w-Al0.67Sc0.33N(0001) capacitor (Mo(110) electrodes, shorted, V = 0), 8 cation planes thick, ordered alloy with zigzag chains of the rarer cation, bcc Mo strained to fit the film, single domain, with 1/3 F added for each outermost cation at its top interface, polarized toward the top interface by RPBE on r2SCAN+rVV10 geometries (remark: not checked against measurements) => top-contact Schottky barrier for electrons minus that of the stoichiometric contact -0.05 eV
ferroelectric Pca2_1 ZrO2(001) film sandwiched between W(110) electrodes under short-circuit conditions, 8 cation planes thick, bcc W strained to fit the film, abrupt single-domain model, polarization counted from cubic fluorite, with 1 O added for each outermost cation at its top interface, polarized away from the top interface by PBEsol on r2SCAN+rVV10 geometries (remark: not checked against measurements) => top-contact Schottky barrier for electrons minus that of the stoichiometric contact 0.28 eV
a shorted capacitor of polar (Pca21) Hf0.5Zr0.5O2 (001) between Ti-ended TiN(111) electrodes, 8 cation planes thick, ordered alloy, rock-salt TiN strained to fit the film, single domain, polarization counted from cubic fluorite, with Ge in place of all the outermost cations at its top interface, polarized away from the top interface by RPBE on r2SCAN+rVV10 geometries (remark: not checked against measurements; an interface reacted; the film became distorted at an interface; the reference film became distorted at an interface) => top-contact Schottky barrier for electrons minus that of the stoichiometric contact 1.33 eV
ferroelectric Pca2_1 Hf0.5Zr0.5O2(001) film sandwiched between Ta-terminated TaN(111) electrodes under short-circuit conditions, 8 cation planes thick, ordered alloy, rock-salt TaN strained to fit the film, abrupt single-domain model, polarization counted from cubic fluorite, with 1 O added for each outermost cation at its top interface, polarized toward the top interface by r2SCAN+rVV10 (remark: not checked against measurements; an electrode reconstructed; an electrode reconstructed in the reference capacitor) => top-contact Schottky barrier for electrons minus that of the stoichiometric contact -1.15 eV